DFT results

CaS2 in C2/c
functional: SOGGA11-X
theoretical lowest direct bandgap: 4.463 eV

NaO (sodium peroxide) in C2/m
functional: HSE06
theoretical lowest direct bandgap: 4.125 eV